Calculations on Sn12CaSr3 (P4/mmm) with r2SCAN meta-GGA yield a reflectivity (450 nm) of 80 %, a reflectivity (550 nm) of 84 %, a reflectivity (633 nm) of 84 % and a reflectivity (650 nm) of 83 %.

With r2SCAN meta-GGA, we obtain for RhPd2Pt (P63/mmc) a reflectivity (450 nm) of 70 %, a reflectivity (550 nm) of 73 %, a reflectivity (633 nm) of 77 % and a reflectivity (650 nm) of 77 %.

Calculations on Y2Sn (Pnma) with r2SCAN meta-GGA yield a reflectivity (450 nm) of 47 %, a reflectivity (550 nm) of 48 %, a reflectivity (633 nm) of 51 % and a reflectivity (650 nm) of 50 %.

With r2SCAN meta-GGA, we obtain for In4LaCa2Ba (R-3m) a reflectivity (450 nm) of 64 %, a reflectivity (550 nm) of 63 %, a reflectivity (633 nm) of 63 % and a reflectivity (650 nm) of 62 %.